formula & space group & method & theoretical bandgap energy [eV] \\
\hline
NaTlUF6 & P-31c, no. 163 & HSE06 & 3.5 \\
C6H16Cl4CoN2 & C2/c, no. 15 & HSE06 & 4.8 \\